Simulation summary

1. amorphous ternary oxide containing indium and gallium in a mole ratio of 2 to 1, In atom (bonded to 5 O; 3.08 Å from the defect) at an O vacancy holding one H (charge -1; as H on metal; the missing O was bonded to 2 In and 1 Ga; nearest metals Ga at 1.6 Å, In at 1.9 Å, In at 2.4 Å, In at 3.1 Å and Ga at 3.1 Å): LAK on r2SCAN geometries (remark: such values missed their lab check, which had only other elements; a learned potential made the glass; metals trap two of the electrons, and in HSE06 such forms are almost never as stable as charge +1) ¹¹⁵In nuclear quadrupole coupling constant (C_Q) -180 MHz
2. amorphous mixed oxide of indium, gallium and zinc in the atomic proportions 3:2:1, In atom (bonded to 5 O; to 6 O without the defect; 2.61 Å from the defect) at an O vacancy holding one H (charge -1; as H on metal; the missing O was bonded to 2 In, 1 Ga and 1 Zn; nearest metals Zn at 1.8 Å, Ga at 2.0 Å, In at 2.2 Å, In at 2.6 Å and In at 3.3 Å): LAK on r2SCAN geometries (remark: such values missed their lab check, which had only other elements; a learned potential made the glass; it may ionize in a larger cell; metals trap two of the electrons, and in HSE06 such forms are almost never as stable as charge +1; includes a lasting rearrangement of the glass) ¹¹⁵In nuclear quadrupole coupling constant (C_Q) 251 MHz
3. amorphous ternary oxide containing indium and zinc in a mole ratio of 5 to 1, In atom (bonded to 6 O; 3.46 Å from the defect) at an O vacancy holding one H (charge +1; as H on metal; the missing O was bonded to 4 In; nearest metals In at 2.0 Å, In at 2.3 Å, In at 2.5 Å, In at 2.9 Å and Zn at 3.4 Å): r2SCAN meta-GGA (remark: such values missed their lab check, which had only other elements; a learned potential made the glass) ¹¹⁵In nuclear quadrupole coupling constant (C_Q) -135 MHz, EFG tensor asymmetry 0.70
4. amorphous mixed oxide of indium, gallium and zinc in the atomic proportions 10:1:1, In atom (bonded to 6 O at 2.07 to 2.26 Å), quenched, defect-free, sample ID 6: LAK on r2SCAN geometries (remark: such values missed their lab check, which had only other elements; a learned potential made the glass) ¹¹⁵In nuclear quadrupole coupling constant (C_Q) -90 MHz
5. amorphous ternary oxide containing indium and zinc in a mole ratio of 1 to 2, In atom (bonded to 5 O; 2.68 Å from the defect) at interstitial H (charge +1; as a hydroxyl; nearest metals Zn at 2.4 Å, Zn at 2.5 Å, In at 2.7 Å, In at 2.7 Å and Zn at 3.0 Å): LAK on r2SCAN geometries (remark: such values missed their lab check, which had only other elements; a learned potential made the glass) ¹¹⁵In nuclear quadrupole coupling constant (C_Q) 134 MHz
6. amorphous In-Zn oxide (In:Zn = 2:1), In atom (bonded to 6 O at 2.10 to 2.28 Å), defect-free, quenched sample 4: LAK on r2SCAN geometries (remark: such values missed their lab check, which had only other elements; a learned potential made the glass) ¹¹⁵In nuclear quadrupole coupling constant (C_Q) -162 MHz
7. amorphous In2O3, In atom (bonded to 5 O; to 6 O without the defect; 2.81 Å from the defect) at an O vacancy holding one H (charge +1; as H on metal; the missing O was bonded to 4 In; nearest metals In at 2.0 Å, In at 2.3 Å, In at 2.4 Å, In at 2.8 Å and In at 4.0 Å): LAK on r2SCAN geometries (remark: such values missed their lab check, which had only other elements; a learned potential made the glass) ¹¹⁵In nuclear quadrupole coupling constant (C_Q) 309 MHz
8. amorphous mixed oxide of indium, gallium and zinc in the atomic proportions 5:1:3, In atom (bonded to 5 O and 1 H; to 6 O without the defect; 2.11 Å from the defect) at an O vacancy holding one H (charge -1; as H on metal; the missing O was bonded to 2 In, 1 Ga and 1 Zn; nearest metals Ga at 1.8 Å, In at 2.1 Å, In at 2.2 Å, Zn at 2.2 Å and In at 3.5 Å): LAK on r2SCAN geometries (remark: such values missed their lab check, which had only other elements; a learned potential made the glass; it may ionize in a larger cell; metals trap two of the electrons, and in HSE06 such forms are almost never as stable as charge +1) ¹¹⁵In nuclear quadrupole coupling constant (C_Q) 71 MHz
9. amorphous ternary oxide containing indium and gallium in a mole ratio of 3 to 1, In atom (bonded to 6 O at 2.10 to 2.36 Å), quenched, defect-free, sample ID 7: r2SCAN with semicore states (remark: such values missed their lab check, which had only other elements; a learned potential made the glass) ¹¹⁵In nuclear quadrupole coupling constant (C_Q) -262 MHz
10. amorphous mixed oxide of indium, gallium and zinc in the atomic proportions 2:1:3, In atom (bonded to 5 O; 3.75 Å from the defect) at an O vacancy (charge 0; the missing O was bonded to 1 In and 3 Zn; nearest metals In at 1.4 Å, Zn at 1.9 Å, Zn at 2.0 Å, Zn at 2.2 Å and Zn at 3.2 Å): r2SCAN meta-GGA (remark: such values missed their lab check, which had only other elements; a learned potential made the glass; the sign means little, as η is near 1) ¹¹⁵In nuclear quadrupole coupling constant (C_Q) -147 MHz, EFG tensor asymmetry 0.95
11. amorphous In-Ga-Zn oxide (In:Ga:Zn = 3:1:1), In atom (bonded to 6 O; 3.44 Å from the defect) at an O vacancy holding one H (charge -1; as H on metal; the missing O was bonded to 2 In and 2 Zn; nearest metals Zn at 1.9 Å, In at 2.2 Å, In at 2.3 Å, Zn at 2.3 Å and Zn at 3.0 Å): r2SCAN meta-GGA (remark: such values missed their lab check, which had only other elements; a learned potential made the glass; it may ionize in a larger cell; metals trap two of the electrons, and in HSE06 such forms are almost never as stable as charge +1) ¹¹⁵In nuclear quadrupole coupling constant (C_Q) -253 MHz, EFG tensor asymmetry 0.38
12. amorphous mixed oxide of indium, gallium and zinc in the atomic proportions 2:3:1, In atom (bonded to 5 O; to 6 O without the defect; 2.46 Å from the defect) at an O vacancy (charge +2; the missing O was bonded to 2 In and 2 Ga; nearest metals Ga at 2.4 Å, In at 2.5 Å, Ga at 2.6 Å, In at 2.9 Å and In at 3.6 Å): HSE06 on r2SCAN geometries (remark: such values missed their lab check, which had only other elements; a learned potential made the glass) ¹¹⁵In nuclear quadrupole coupling constant (C_Q) 191 MHz
13. amorphous In-Zn oxide (In:Zn = 1:1), In atom (bonded to 5 O; to 6 O without the defect; 2.05 Å from the defect) at an O vacancy (charge 0; the missing O was bonded to 2 In and 2 Zn; nearest metals In at 1.7 Å, In at 2.0 Å, Zn at 2.1 Å, Zn at 2.5 Å and In at 3.6 Å): LAK on r2SCAN geometries (remark: such values missed their lab check, which had only other elements; a learned potential made the glass) ¹¹⁵In nuclear quadrupole coupling constant (C_Q) 151 MHz
14. amorphous mixed oxide of indium, gallium and zinc in the atomic proportions 1:1:4, In atom (neighbours O at 2.08, 2.08, 2.10, 2.22 and 2.38 Å; nearest metal Zn at 3.00 Å; 2.56 Å from the defect) at an O vacancy (charge +2; the missing O was bonded to 1 In, 1 Ga and 2 Zn; nearest metals Zn at 2.1 Å, Zn at 2.3 Å, Ga at 2.3 Å, In at 2.6 Å and Ga at 2.9 Å): HSE06 on r2SCAN geometries (remark: such values missed their lab check, which had only other elements; a learned potential made the glass) ¹¹⁵In nuclear quadrupole coupling constant (C_Q) 344 MHz, EFG tensor asymmetry 0.34
15. a-InGaZnO₄ (low density, 5.53 g/cc), In atom (neighbours O at 2.08, 2.13 and 2.26 Å; H at 1.69 Å; nearest metal Ga at 3.37 Å; 1.69 Å from the defect) at an O vacancy with one H 2.7 Å away (charge -1; as H on metal; the missing O was bonded to 2 In and 1 Zn; the metals nearest to the vacant site are Zn at 1.7 Å, In at 1.7 Å, In at 2.3 Å, Zn at 3.2 Å and In at 3.3 Å): LAK on r2SCAN geometries (remark: such values missed their lab check, which had only other elements; a learned potential made the glass; metals trap two of the electrons, and in HSE06 such forms are almost never as stable as charge +1) ¹¹⁵In nuclear quadrupole coupling constant (C_Q) -584 MHz, EFG tensor asymmetry 0.55
16. amorphous In-Ga oxide (In:Ga = 1:2), In atom (bonded to 5 O; 3.13 Å from the defect) at an O vacancy (charge +2; the missing O was bonded to 3 Ga; nearest metals Ga at 1.8 Å, Ga at 2.1 Å, Ga at 2.8 Å, In at 3.1 Å and Ga at 3.5 Å): r2SCAN meta-GGA (remark: such values missed their lab check, which had only other elements; a learned potential made the glass) ¹¹⁵In nuclear quadrupole coupling constant (C_Q) 341 MHz, EFG tensor asymmetry 0.77
17. amorphous ternary oxide containing indium and gallium in a mole ratio of 1 to 1, In atom (bonded to 5 O; 3.39 Å from the defect) at an O vacancy with one H 3.0 Å away (charge +1; as H on metal; the missing O was bonded to 2 In and 2 Ga; the metals nearest to the vacant site are In at 2.2 Å, Ga at 2.4 Å, Ga at 2.4 Å, In at 2.8 Å and Ga at 3.4 Å): r2SCAN meta-GGA (remark: such values missed their lab check, which had only other elements; a learned potential made the glass) ¹¹⁵In nuclear quadrupole coupling constant (C_Q) -171 MHz, EFG tensor asymmetry 0.46
18. amorphous In-Ga-Zn oxide (In:Ga:Zn = 1:4:1), In atom (bonded to 5 O; to 4 O without the defect; 3.85 Å from the defect) at interstitial H (charge -1; as a hydroxyl; nearest metals Ga at 2.4 Å, Ga at 2.5 Å, In at 2.5 Å, Ga at 3.3 Å and Ga at 3.5 Å): LAK on r2SCAN geometries (remark: such values missed their lab check, which had only other elements; a learned potential made the glass; the structure isn't a minimum in HSE06; metals trap two of the electrons, and in HSE06 such forms are almost never as stable as charge +1; includes a lasting rearrangement of the glass) ¹¹⁵In nuclear quadrupole coupling constant (C_Q) -252 MHz